optB88-vdW gives a (010)-oriented Pd₅Se₄ surface (P2₁/c, #14) (9.2 Å film) (remark: doubtful: it includes the strain energy of another functional's geometry) a surface energy per unit area of 1.07 J/m².

r2SCAN+SOC gives a (101)-oriented YRuSb₂ surface (P4/nmm, #129) (11.8 Å film) a surface energy per unit area of 0.99 J/m².

LDA predicts that a (100)-oriented PtAl₃ surface (Pnma, #62) (13.7 Å film) (remark: doubtful: it includes the strain energy of another functional's geometry) has a surface energy per unit area of 1.74 J/m².

r2SCAN+SOC predicts that a (110)-oriented HfTiAuCu surface (P4mm, #99) (11.6 Å film) (remark: doubtful: it includes the strain energy of another functional's geometry) has a surface energy per unit area of 1.80 J/m².

HSE12s gives a (112̄0)-oriented AgInSn surface (R3m, #160) (5.0 Å film) (remark: doubtful: it includes the strain energy of another functional's geometry) a surface energy per unit area of 0.41 J/m².

MACE-MPA-0+D3(BJ) (machine-learned potential) gives the (11-20) surface of SrZnO2 (R-3m) (3.8 Å film) a surface energy per unit area of 0.70 J/m².

HSE06 gives the (010) surface of MgZnS2 (Pnma) (7.3 Å film) (remark: doubtful: the cells may differ in a second way, such as a distortion that only some of them made, so their differences needn't come from the stated change) a surface energy per unit area of 0.38 J/m².

HSE06 gives a (110)-oriented Ti₂Mo₂Rh surface (I4/mmm, #139) (4.4 Å film) (remark: doubtful: it includes the strain energy of another functional's geometry) a surface energy per unit area of 2.64 J/m².

PET-OMAD-S (machine-learned potential) gives the (100) surface of Cs2CuBrCl6 (I4/mmm) (3.7 Å film) a surface energy per unit area of 0.12 J/m².

HSE06 gives a (010)-oriented NbRu₃Ni₂Al₄ surface (Amm2, #38) (8.4 Å film) (remark: doubtful: it includes the strain energy of another functional's geometry) a surface energy per unit area of 2.28 J/m².

PET-OMat-S (machine-learned potential) gives a (112̄0)-oriented YbAl₂Si₂ surface (P3̄m1, #164) (4.1 Å film) a surface energy per unit area of 1.00 J/m².

r2SCAN predicts that a (100)-oriented TiAu₄ surface (I4/m, #87) (6.5 Å film) has a surface energy per unit area of 1.64 J/m².